First-principles data

Task: estimate the DD-r2SCAN result for interstitial tungsten (W_i) in baddeleyite-type hafnium dioxide (overall spin moment 1 μB when the defect charge is +5, 0 μB when it is +4) (remark: the spin is unsure; an unsure charge correction).
Answer: mass-weighted displacement ΔQ between the charge states (+5/+4) 1.92 amu^½ Å and largest displacement of an atom between the charge states (+5/+4) 0.09 Å

Task: estimate the r2SCAN+rVV10//rev-vdW-DF2 result for chd adsorbed on Ir(111) precovered with 1.9 (EtCp) per nm² (1.61 nm² cell, chd: 1,3-cyclohexadiene) (remark: the same calculation in rev-vdW-DF2 missed its lab check on clean surfaces; the clean surface's cell may differ in width).
Answer: change in adsorption energy from the clean surface (positive if weaker) 0.47 eV